Computed values

With PET-OMAD-S+D3(BJ) (machine-learned potential), we obtain for Sb4SeS2Te3 (P1) a formation enthalpy of -0.18 eV atom⁻¹. Calculations on a neutral oxygen vacancy (V(O)) in rhombohedral BiAlO3 (R3c) (40-site supercell) with DFT (LDA) yield a calculated largest Eg near the Fermi energy of 1.106 eV and a calculated electronic gap between occupied and empty levels of 0.727 eV. Calculations on the tetragonal WP(100) surface (I4_1md) (4.8-Å-thick slab) with DFT-PBEsol yield a workfunction of 4.94 eV. With WC, we obtain for the zinc-blende HgS(110) surface (6.3-Å-thick slab) a CBM depth below vacuum of 4.10 eV.